Computed values

Pb2ZrTiO6 (R3m), Sb on Pb's site, on the 3a site with 9 O neighbours at a mean 2.77 Å by r²SCAN with HSE06 band edges (remark: the host's gap is unsure; this method missed its lab check) → charge-state transition level (+3/+1) referenced to the VBM 0.65 eV, charge-state transition level (+3/+1) under the CBM 3.23 eV
the gas-phase dissociative electron attachment e⁻ + Si(nPr)F2 → SiF2⁻ + nPr by PBE0-D3(BJ)//ωB97X-D3(BJ) (remark: not checked against measurements) → thermodynamic threshold (T = 0 K) 1.31 eV
HI(a) → H(a) + I(a) dissociation step on the Mo(111) facet by rev-vdW-DF2 (remark: this method missed its lab check) → activation energy from the adsorbed reactant 0.11 eV, transition-state energy referenced to the vapor-phase reactant -0.68 eV
Hf(NH2)I4 on the mixed hafnium/nitrogen-terminated HfN (100) surface by rev-vdW-DF2 (remark: the program warned about an electronic state) → sum of net atomic Bader charges over the adsorbate -1.08 e, adsorption-induced work function shift Δφ for a surface area of 1.03 nm² per adsorbate 1.89 eV, highest harmonic wavenumber of the adsorbate 3401 cm^-1
gas-phase reaction SiH3CH2CHCH2 → CH2CCH2 + SiH4 by rev-vdW-DF2//PBE0-D3(BJ) (remark: not checked against measurements) → ΔH_298K of reaction 142.0 kJ mol⁻¹
interstitial H at the coincidence interface of Al-terminated θ-CuAl2(001) with Ti(0001), most stable site, one solute atom per 1.08 nm², matched at 3:15 surface cells, rotated by 15°, Ti strained by 0.1% and -3.6% by r2SCAN (remark: an idealized interface, with no sites tried inside the Ti; the partner has distorted; the host has moments that may be an artifact; the interface was relaxed in a higher electronic state) → nearest Ti neighbor distance of the H solute 1.86 Å, Voronoi cell volume of the H solute 10.2 Å^3
Lu-substituted polar orthorhombic Hf0.5Zr0.5O2 with Lu on 6.25% of cation sites and 1.56% of the O sites vacant to compensate it, cell and ions relaxed to zero stress, single Hf15Zr15Lu2O63 SQS cell, single-domain state, 1 along the long axis, 3 along P measured from the fluorite phase by r²SCAN+rVV10 (remark: not checked against measurements) → elastic stiffness C44 87 GPa, elastic stiffness C55 84 GPa, elastic stiffness C66 120 GPa
reaction Hacac* → acac* + H* on Al/Rh-terminated RhAl(110), Hacac: acetylacetone (enol), acac: acetylacetonate by rev-vdW-DF2 → r(O···H) of the scissile bond in the transition structure 1.24 Å, magnitude of the imaginary vibrational wavenumber at the saddle point, slab kept rigid 1164 cm^-1, net Bader charge of the adsorbate at the transition state -1.12 e, ZPE difference between transition state and initial state -0.17 eV
an interstitial O2 molecule in amorphous Ga2O3, mean over sites beside voids, Fermi level at the conduction band minimum, against O2 gas by HISS (remark: a learned potential made the glass; not checked against measurements, and a related check on crystals missed; without dispersion) → defect formation energy E^f[X^q] for q = 0 0.81 eV, defect formation energy E^f[X^q] for q = -1 -0.52 eV, defect formation energy E^f[X^q] for q = -2 -2.10 eV
ZrOs (Pm-3m), r2SCAN structure by LAK + Boltzmann transport with a constant relaxation time (remark: the same calculation in r2SCAN missed its lab check on Hall coefficients for a constant mean free path) → ordinary Hall coefficient for ωcτ ≪ 1 at 295 K (RH < 0 for electrons) 5.82 ×10⁻¹⁰ m³/C
perovskite-type CaZrO3, -2% biaxial strain in the (110) film plane, Pnma symmetry, pseudocubic axes a ≤ b, one domain, cell shape and volume fixed, 0 K by PBEsol (remark: not checked against measurements) → out-of-plane dielectric constant between fields of ±1 MV/cm 31.1, out-of-plane polarization change ΔP⊥ under an applied field of 1 MV/cm 2.66 μC cm⁻², out-of-plane energy storage density at 1 MV/cm 1.32 J/cm³
surface reaction CCN_ads → CN_ads + C_ads over Rh(111) by harmonic transition-state theory on RPBE//rev-vdW-DF2 → log10(kf/s⁻¹) at 200 °C -2.9, log10(kf/s⁻¹) at 300 °C -0.2, log10(kf/s⁻¹) at 400 °C 1.7, lg(k_rev/s⁻¹) at 300 °C, site-normalised, unit coverages 2.6
a-In2O3, O atom (bonded to 3 In; 2.59 Å from the defect) at interstitial H (charge -1; as a hydroxyl; nearest metals In at 2.6 Å, In at 2.7 Å, In at 2.7 Å, In at 2.8 Å and In at 2.9 Å) by r2SCAN (remark: not checked against measurements; a learned potential made the glass; it may ionize in a larger cell; metals trap two of the electrons, and in HSE06 such forms are almost never as stable as charge +1; without the cell's charged background, about 0.2 eV higher per unit of positive charge; with the core hole its sign may differ) → O 1s binding energy shift in the initial-state approximation, relative to the O mean in the pristine film 0.32 eV, initial-state ΔBE(O 1s) vs. the same atom without the defect 0.27 eV
reaction Ti(CH3CH(CH3)O)2* + H* → Ti(CH3CH(CH3)O)* + CH3CH(CH3)OH* on N/Ti-terminated TiN(100) by harmonic transition-state theory on RPBE//rev-vdW-DF2 → log10 of the forward rate constant in site⁻¹ s⁻¹ at 200 °C and unit coverages -10.2, log10 of the forward rate constant in site⁻¹ s⁻¹ at 300 °C and unit coverages -6.0, log10 of the forward rate constant in site⁻¹ s⁻¹ at 400 °C and unit coverages -3.1, lg(k_rev/s⁻¹) at 300 °C, site-normalised, unit coverages 10.7
ordered InAs0.25P0.75 (P-43m), O substituting for P, chemically ordered alloy by G₀W₀@r²SCAN + r²SCAN+rVV10 relaxation energies (remark: a charge may not be stable; not converged with the cell's size; not checked against measurements) → charge-state transition level (+1/0) referenced to the VBM 1.06 eV, charge-state transition level (0/−1) referenced to the VBM 1.10 eV
3-monolayer-thick InSe film stacked AbbA/BccB/CaaC from bottom to top, stacking read from the bottom up, capitals denote anions, doped in a symmetric double-gate geometry, carrier temperature 300 K, ions clamped, steps taken as upper minus lower vacuum after extrapolating each to halfway between the outermost atomic planes by LDA (remark: the same calculation in r2SCAN+rVV10 missed its lab check) → potential jump when doped with 3×10¹³ e⁻/cm² -38.5 mV
fluorinated (-111) surface of monoclinic HfO2 with 18.3 F atoms per nm², ligand transfer F* + NbCl5 → Cl* + NbFCl4, which hands Cl to a top Hf atom (originally bonded to 5 F and 3 O), surface unit cell of 1.31 nm² by r²SCAN+rVV10 (remark: this method missed its lab check on barriers; a higher saddle may lie on the way; the starting site has a lower form; the surface is metastable, as it has a lower form) → intrinsic barrier from the adsorbed state 0.72 eV, transition-state energy relative to the separated reactants -0.12 eV, reverse reaction barrier with the products still adsorbed 0.77 eV
gas-phase reaction WPhCl5 → WCl5 + Ph by a collision-limit estimate on CCSD(T)//PBE0-D3(BJ) (remark: not checked against measurements; spin-orbit coupling is treated only roughly) → common logarithm of an upper bound on the high-pressure-limit rate constant in s⁻¹ at 200 °C 3.8, common logarithm of an upper bound on the high-pressure-limit rate constant in s⁻¹ at 300 °C 6.5, common logarithm of an upper bound on the high-pressure-limit rate constant in s⁻¹ at 400 °C 8.4
In3Pd2 (P-3m1), structure optimized with r2SCAN by HSE06 + Boltzmann transport with a constant relaxation time (remark: the same calculation in r2SCAN missed its lab check on Hall coefficients for a constant mean free path) → ordinary RH at 295 K (H ∥ a, low-field limit, negative if electron-like) 2.07 ×10⁻¹⁰ m³/C, ordinary part of the weak-field Hall coefficient at 295 K for H//c (RH < 0 if electron-like) 3.39 ×10⁻¹⁰ m³/C, direction-averaged ordinary low-field Hall coefficient RH at 295 K (negative for electrons) 2.51 ×10⁻¹⁰ m³/C
free pair of neutral hydrogen and iridium atoms, head-on impact, CM-frame energies, lowest electronic state obtained by scalar-relativistic r²SCAN (remark: not checked against measurements) → minimum approach distance at an energy of 300 eV 0.3732 Å, minimum approach distance at an energy of 1000 eV 0.2244 Å, minimum approach distance at an energy of 3000 eV 0.1307 Å
freestanding (112)-oriented tetragonal Hf0.5Zr0.5O2 (P42/nmc) thin film with a thickness of 8 cation layers, indexing cell 3.6 × 3.6 × 5.2 Å, alternate-plane Hf/Zr order, substitution per face: 1 × (2 Cl for one O) per 37 Å² by LDA on r²SCAN+rVV10 geometries (remark: not checked against measurements; the film left that phase as it relaxed, and what it became depends on the search; rough, as the bare film leaves this phase) → substitution energy per O replaced with 2 Cl, relative to the clean slab, with HCl as reactant and H2O as by-product (negative if exothermic) -2.608 eV
amorphous In-Ga-Zn oxide (In:Ga:Zn = 1:3:2), O atom (neighbours Ga at 1.82 Å (which has 3 O), Zn at 2.01 Å (5 O), In at 2.18 Å (6 O), Zn at 2.47 Å (5 O); 2.62 Å from the defect) at an O vacancy holding two H (charge +1; as one H on metal and a hydroxyl; the missing O was bonded to 2 Ga and 2 Zn; nearest metals Zn at 1.7 Å, Ga at 1.9 Å, Ga at 2.3 Å, Zn at 2.5 Å and Ga at 3.4 Å) by LAK on r²SCAN geometries (remark: a learned potential made the glass; it may ionize in a larger cell; this form is never the stable one in HSE06) → s-orbital spin population in the atom's PAW sphere 0.006 electrons, np↑ − np↓ within the atomic PAW sphere 0.047 electrons
polar-oriented Al0.25Ga0.75N with Si3N4 overlayers, N atom (bonded to 1 Si at 1.84 Å, 1 Al at 1.91 Å and 2 Ga at 1.98 to 2.06 Å; 5.1 Å from the defect's centre; 0.7 Å into the Al0.25Ga0.75N from the interface at the N face (000-1) of Al0.25Ga0.75N) at an N vacancy (charge +2; spin moment 1 μB; 1.8 Å into the amorphous Si3N4 from the interface at the N face (000-1) of Al0.25Ga0.75N) in a stack by r²SCAN ΔSCF on HSE06 geometries (remark: atoms' shifts narrowly missed their lab check; one small model of the interface; the mean of any spin-split line; not converged with the cell's size) → N 1s core-level shift (CLS) from the mean binding energy inside the Al0.25Ga0.75N in the absence of the defect 1.24 eV
gas-phase reaction [Nb(OH)5]2 → 2 Nb(OH)5 by a collision-limit estimate on ωB97M(2)//PBE0-D3(BJ) (remark: not checked against measurements) → common logarithm of an upper bound on the high-pressure-limit rate constant in s⁻¹ at 200 °C 5.8, common logarithm of an upper bound on the high-pressure-limit rate constant in s⁻¹ at 300 °C 8.5, common logarithm of an upper bound on the high-pressure-limit rate constant in s⁻¹ at 400 °C 10.5
67° (-4 7 -1)/(1 -6 13) asymmetric grain boundary in C11b WSi2 by PBEsol (remark: not checked against measurements) → GB energy 2.2 J m-2
gaseous MgI, name: magnesium monoiodide by PBE0-D3(BJ)//ωB97X-D3(BJ) (remark: not checked against measurements) → vertical IP 7.53 eV, adiabatic ionization energy 7.52 eV, E(neutral) − E(anion) with both at the neutral equilibrium geometry 1.46 eV, adiabatic EA 1.68 eV, vertical detachment energy of the anion 1.76 eV
gas-phase dissociative ionization e⁻ + RhH(chd) → RhH⁺ + chd + 2 e⁻, chd: 1,3-cyclohexadiene by PBE0-D3(BJ)//ωB97X-D3(BJ) (remark: not checked against measurements) → thermodynamic threshold (T = 0 K) 10.60 eV
reaction TaCp(CO)4(g) + 9/2 [Al(CH3)2Cl]2(g) + 5 H2(g) → Al3Ta(s) + 6 Al(CH3)3(g) + CpH(g) + 4 CO(g) + 9 HCl(g) by ωB97M(2) with measured sublimation enthalpies and rev-vdW-DF2's formation energy of the solid (remark: the same calculation in ωB97M-V missed its lab check) → ΔH_298K for the reaction 18.66 eV
W(C2H4)Cl4* → WCl4* + C2H4* on W(110) by rev-vdW-DF2 → r(W···C) of the scissile bond in the transition structure 3.23 Å, magnitude of the imaginary vibrational wavenumber at the saddle point, slab kept rigid 151 cm^-1, net Bader charge of the adsorbate at the transition state -1.79 e, ZPE difference between transition state and initial state 0.00 eV
amorphous InGaZnO_x (In/Ga/Zn molar ratio 5/1/3), Zn atom (bonded to 4 O; to 5 O without the defect; 2.54 Å from the defect) at an O vacancy holding two H (charge 0; as two H on metals; the missing O was bonded to 3 In and 1 Zn; nearest metals In at 2.0 Å, In at 2.5 Å, Zn at 2.5 Å, In at 2.7 Å and In at 2.8 Å) by r2SCAN (remark: not checked against measurements; a learned potential made the glass; includes a lasting rearrangement of the glass; with the core hole its sign may differ) → Zn 1s binding energy shift in the initial-state approximation, relative to the Zn mean in the pristine film 0.34 eV, initial-state ΔBE(Zn 1s) vs. the same atom without the defect 0.55 eV
iridium (Ir) (Fm-3m), (100) biaxial tension, equal in-plane strains, zero out-of-plane normal stress by r2SCAN → relative volume change at 0.8% biaxial strain 1.0 %, relative volume change at 2% biaxial strain 2.4 %, relative volume change at 4% biaxial strain 4.9 %, relative volume change at 6% biaxial strain 7.2 %
wurtzite beryllium oxide (P63mc), H interstitial defect, defects of charge -1 at 1 × 10²⁰ cm⁻³, no scattering by free electrons or holes by PBEsol (partly with r²SCAN force constants) + T-matrix and Boltzmann transport (remark: the same calculation in r2SCAN missed its lab check on dopants that give free carriers; the defect's scattering is probably a little low) → mean phonon-defect scattering rate at 3 THz (force-constant perturbation only) 0.63 ns⁻¹, mean phonon-defect scattering rate at 4 THz (force-constant perturbation only) 1.9 ns⁻¹, mean phonon-defect scattering rate at 6 THz (force-constant perturbation only) 9.3 ns⁻¹, mean phonon-defect scattering rate at 8 THz (force-constant perturbation only) 36 ns⁻¹, mean phonon-defect scattering rate at 12 THz (force-constant perturbation only) 120 ns⁻¹, mean phonon-defect scattering rate at 16 THz (force-constant perturbation only) 110 ns⁻¹